First-principles data

amorphous SiO2 with 4.1 OH per nm², band of the Si-O stretch of OH bonded to Si (mixed with the symmetric Si-O stretch of OH bonded to Si; motion of the slab's own bonds; the 3rd highest in wavenumber of 3 such; one mode per cell) at the reacting site after the step O-H* + SiMe3Cl → O-SiMe3* + HCl, 1.5 nm² cell by PBEsol (remark: such values missed their lab check in r2SCAN+rVV10; one small patch, and a learned potential made the glass; the product may have lower forms) → harmonic normal-mode frequency 930 1/cm
Si(100)-(2×1) surface made up of H–Si–Si–NH2 dimers with all NH2 groups on one side of the row, band of the Si-N stretch of NH bonded to Mo and Si (mixed with the Mo-N stretch of NH bonded to Mo and Si; the lower in wavenumber of 2 such; one mode per cell) at the reacting site after the step N-H* + MoO2Cl2 → N-MoO2Cl* + HCl, in-plane cell area of 1.2 nm² by rev-vdW-DF2 (remark: the product may have lower forms) → harmonic normal-mode frequency 574 1/cm